DFT results

Task: estimate the ωB97M-V//r2SCAN+rVV10 result for the etch reaction InF3(s) + C2H6(g) → InF2(C2H5)(g) + HF(g) of bulk InF3 (R-3c) (remark: only r2SCAN+rVV10 has a lab check's verdict).
Answer: overall reaction energy per atom removed 3.91 eV

Task: estimate the r²SCAN result for an In atom (bonded to 4 O and 1 H; to 5 O without the defect; 2.17 Å from the defect) at an O vacancy holding one H (charge +1; as H on metal; the missing O was bonded to 4 In; nearest metals In at 2.1 Å, In at 2.2 Å, In at 2.6 Å, In at 3.0 Å and In at 3.5 Å) in amorphous In-Zn mixed oxide with a molar In-to-Zn ratio of 2:1 (remark: not checked against measurements; a learned potential made the glass; without the cell's charged background, about 0.2 eV higher per unit of positive charge; with the core hole its sign may differ).
Answer: initial-state In 1s binding-energy shift (relative to its element's mean in the defect-free film) 0.13 eV and initial-state In 1s binding-energy shift (relative to the same atom without the defect) 0.38 eV

Q: What does RPBE//r2SCAN+rVV10 give for the etch step *NiF + *F → NiF2(g) (the Ni is an adatom, and takes F from the terrace) on NiAl(110) with 9.7 F per nm² on its terrace (0.92 nm² cell) (remark: not checked against measurements; its electronic state is in doubt; other bonds change too)?
A: The reaction energy (to the adsorbed products, before desorption) is -0.78 eV.

Task: estimate the PBEsol on HSE06 geometries result for an O vacancy (charge 0; 2.5 Å into the amorphous SiO2 from the interface; nearest its centre are Si at 1.3 Å, Si at 1.5 Å and O at 2.1 Å) in a stack of Si(110)–SiO₂ interface (remark: atoms' shifts narrowly missed their lab check; one small model of the interface).
Answer: initial-state Si 2p binding-energy shift caused by the defect (one atom 1.3 Å from the defect's centre) -0.32 eV, initial-state Si 2p binding-energy shift caused by the defect (one atom 1.5 Å from the defect's centre) -0.35 eV, initial-state O 1s binding-energy shift caused by the defect (one atom 2.1 Å from the defect's centre) 0.01 eV, initial-state O 1s binding-energy shift caused by the defect (one atom 2.3 Å from the defect's centre) 0.02 eV, initial-state O 1s binding-energy shift caused by the defect (mean over 2 atoms 2.5 Å from the defect's centre) -0.01 eV and initial-state O 1s binding-energy shift caused by the defect (one atom 2.6 Å from the defect's centre) -0.01 eV

Task: estimate the HSE06 (relaxed in HSE06) result for the F dopant at the O site of amorphous In-Zn-O with cation ratio In:Zn = 1:1 (site: O, original first shell: 3 Zn at 1.97/1.98/2.02 Å + 1 In at 2.21 Å) (remark: a learned potential made the glass; not checked against measurements; one site in one model).
Answer: reaction energy of filling the O vacancy (negative if favourable) (from ½F2, charge 0 when empty and +1 when filled, Fermi level at the conduction band minimum) -5.28 eV and reaction energy of filling the O vacancy (negative if favourable) (from ½F2, charge +2 when empty and +1 when filled, Fermi level at the conduction band minimum) -4.39 eV

Task: estimate the r2SCAN+rVV10 result for the band of the O-H stretch of hydrogen-bonded OH bonded to Ga and In (one mode per cell) on amorphous InGaZnO₄ surface carrying 6.9 × 10¹⁴ OH/cm² (A_cell = 1.2 nm²) (remark: one small patch, and a learned potential made the glass).
Answer: mean length of the stretching bonds 0.983 Å, Cartesian force constant between the bond's two atoms (along the bond) 40.0 eV/Å² and hydrogen-bond length from H to O 1.81 Å

Q: What does HSE06 give for TaNi₂TeSe (Pnma, No. 62) (r2SCAN-relaxed structure, b < a < c) (remark: without dispersion, so weakly bound layers or chains may lie too far apart)?
A: The mean Fermi velocity is 5.17 ×10⁵ m/s.

Task: estimate the HSE06 result for B on Al's site next to a vacancy of Al in wurtzite AlN (P63mc) (charge -2, spin 1/2, about C1 symmetry, nucleus: Al with 4 N at 1.88 to 1.94 Å, 1.94 Å from the atom with the most spin) (remark: the isotropic part lacks core polarization).
Answer: principal ²⁷Al hyperfine value (smallest in size) -27.4 MHz, principal ²⁷Al hyperfine value (middle in size) -29.6 MHz and principal ²⁷Al hyperfine value (largest in size) -30.1 MHz

Q: What does ωB97M-V//ωB97X-D3(BJ) give for the gas-phase dissociation AlMe2Et⁺ → AlMeEt⁺ + CH3 (remark: not checked against measurements)?
A: The dissociation energy at 0 K is 1.23 eV.

Q: What does r²SCAN give for a C interstitial (Cᵢ) in 4H-silicon carbide (P6₃mc, No. 186) (4H polytype, charge +2, Cs symmetry, local vibrational mode: the 2nd highest of 2, an asymmetric Si-C-Si stretch, in a phonon gap)?
A: The share of the mode's kinetic energy (on the defect's C) is 0.42, the share of the mode's kinetic energy (on a Si 1.87 Å from the defect's C) is 0.14, the share of the mode's kinetic energy (on a Si 1.89 Å from the defect's C) is 0.08, the share of the mode's kinetic energy (on a nearby C) is 0.06 and the angle of the motion from the c axis (for the defect's C) is 36 degrees.

Q: What does r2SCAN+rVV10 give for the removal of one surface atom as SiH2(g) on H-passivated Si(111) slab, one H per top Si atom, with 3.5 H per square nanometre adsorbed on it (A = 1.15 nm² per surface cell) (remark: not checked against measurements; a rebuilt layer, which a real surface needn't reach; an upper bound)?
A: The removal energy (at the easiest site found, with any ligands taken from the surface) is 4.47 eV.

Task: estimate the r2SCAN+rVV10//rev-vdW-DF2 result for the elementary step SiCl₃* → SiCl₂* + Cl* on the Si-terminated (011) surface of IrSi (axes b < a < c) (remark: the same calculation in rev-vdW-DF2 missed its lab check).
Answer: activation barrier from the adsorbed reactant 0.03 eV

Q: What does r²SCAN give for an O atom (bonded to 3 In; 3.71 Å from the defect) at interstitial H (charge -1; as a hydroxyl; nearest metals In at 2.4 Å, In at 2.6 Å, In at 2.6 Å, In at 2.9 Å and In at 3.0 Å) in amorphous In-Zn mixed oxide with a molar In-to-Zn ratio of 5:1 (remark: such values missed their lab check; a learned potential made the glass; it may ionize in a larger cell; metals trap two of the electrons, and in HSE06 such forms are almost never as stable as charge +1; includes a lasting rearrangement of the glass)?
A: The quadrupole coupling C_Q of ¹⁷O is 5.48 MHz and the field-gradient asymmetry η is 0.15.

Task: estimate the r2SCAN+rVV10 result for CH₄/α-cristobalite SiO₂(101) with 4.9 F nm⁻² (molecularly adsorbed at 0.61 per nm²) (remark: not checked against measurements).
Answer: adsorption energy (negative if bound) -0.16 eV

Task: estimate the transition-state theory on ωB97M-V//r2SCAN+rVV10 result for tetrakis(tert-butoxo)hafnium adsorbed on a full inhibitor layer of acetylacetone (enol) (bound by Hacac + NH2* → C5H7O2* + NH3; 3.4 per nm²), less one molecule per cell, on amorphous Si₃N₄ with 4.3×10¹⁴ cm⁻² NH₂ and 4.3×10¹⁴ cm⁻² NH (surface cell area 1.16 nm², p = 10 Pa) (remark: not checked against measurements; crowded by its periodic images; one patch of a glass that a learned potential made; the slab has a lower form; with estimated vibrations).
Answer: log10 of the equilibrium fractional coverage by the intact molecule, ignoring reactions (250 °C) -5.0

Task: estimate the CCSD(T)//ωB97X-D3(BJ) result for the gas-phase dissociative electron attachment e⁻ + TaCl4 → TaCl3⁻ + Cl (remark: not checked against measurements; a ground state's spin is unsure).
Answer: thermochemical threshold energy at 0 K 2.96 eV

Q: What does r²SCAN give for Cu3Au-type Al₃Zr(111) with one adsorbed oxygen atom per surface cell (surface cell area 116 Å²) (remark: not checked against measurements; a wider cell would probably scatter more)?
A: The fraction of reflected electrons that keep their in-plane wavevector is 0.85 and the fraction of electrons reflected into another band is 0.23.

Task: estimate the ωB97M-V/SMD//B3LYP-D4 with no outer waters result for the aqueous conversion of [ReO3(HO2)(H2O2)(H2O)] (distorted octahedral, singlet, ligand bound by 1 O and 1 OH, protonated at O ×2 and coordinated O) to [ReO2(HO2)(O2)] (trigonal bipyramidal, singlet, ligand bound by 3 O, protonated at O) (balanced by liquid water; ligand, in any protonation state: peroxide) (remark: not checked against measurements).
Answer: standard Gibbs energy change at 25 °C -20.3 kJ/mol

Task: estimate the ωB97M-V//PBE0-D3(BJ) result for the gas-phase reaction AlH3 → AlH + H2 (remark: not checked against measurements).
Answer: activation enthalpy at 298 K (one step) 269.9 kJ/mol, Gibbs energy of activation at 298 K and 1 bar (one step) 265 kJ/mol, Gibbs energy of activation at 500 K and 1 bar (one step) 261 kJ/mol and Gibbs energy of activation at 700 K and 1 bar (one step) 258 kJ/mol

Task: estimate the B3LYP-D4/C-PCM with no outer waters result for aqueous [B(C6H6O7)(OH)(H2O)] (tetrahedral, singlet, ligand bound by 1 alcohol O and 1 carboxyl O, protonated at carboxyl O ×2; ligand, in any protonation state: citrate).
Answer: bond length from B to the ligand's alcohol O 1.454 Å, bond length from B to the ligand's carboxyl O 1.487 Å, bond length from B to hydroxide 1.399 Å and bond length from B to water 1.583 Å

Task: estimate the r²SCAN result for a Zn atom (neighbours O at 1.84, 1.98 and 2.02 Å; nearest metal Ga at 2.76 Å; 1.71 Å from the defect) at an O vacancy (charge +1; the missing O was bonded to 1 Ga and 3 Zn; nearest metals Ga at 1.7 Å, Zn at 1.7 Å, Zn at 2.2 Å, Zn at 2.6 Å and Zn at 2.9 Å) in In-Ga-Zn oxide (amorphous, 1:1:4 metal atomic ratio) (remark: not checked against measurements; a learned potential made the glass; the isotropic part lacks core polarization; this form is never the stable one in HSE06).
Answer: isotropic ⁶⁷Zn hyperfine coupling 2.0 MHz, principal ⁶⁷Zn hyperfine value (smallest in size) -1.9 MHz, principal ⁶⁷Zn hyperfine value (middle in size) -9.5 MHz and principal ⁶⁷Zn hyperfine value (largest in size) 17.4 MHz

Q: What does r²SCAN give for an interstitial N atom (Nᵢ) in dizirconium silicide (I4/mcm, No. 140)?
A: The relaxation volume (192-site supercell) is 9.6 Å³ and the distance from the defect atom to the nearest Zr atom is 2.07 Å.

Task: estimate the GGA-PBEsol result for layered hexagonal AlN alloyed with Yb (8.33% of the cation sublattice), flat layers imposed (zero stress, one Al₄₄Yb₄N₄₈ special quasirandom structure (SQS)) (remark: not checked against measurements).
Answer: energy relative to the wurtzite phase 168.6 meV per formula unit

Q: What does r2SCAN+rVV10//rev-vdW-DF2 give for SiF4 adsorbed on Ni/Si-terminated NiSi(111) (remark: the same calculation in rev-vdW-DF2 missed its lab check)?
A: The adsorption energy (negative if bound) is -0.27 eV and the formation energy (against HF(g), SiH4(g) and H2(g)) is -5.80 eV.